Simulation summary

r²SCAN on r²SCAN+rVV10 geometries predicts that a Ru atom (bonded to 8 C, and to 3 Ru of the surface) of intact adsorbed (benzene)(1,3-cyclohexadiene)ruthenium on pristine Ru(0001) (θ = 0.99 nm⁻²) (remark: partly dissociated, with a bond stretched by over 18%; at best metastable, as a reacted form is lower) has a ground-state Bader charge of Ru of 0.52 e, a final-state Bader charge of Ru, including the core-hole charge of 0.17 e and a Bader electrons gained by the adsorbate upon core-hole creation (overestimates the charge transfer) of 1.02.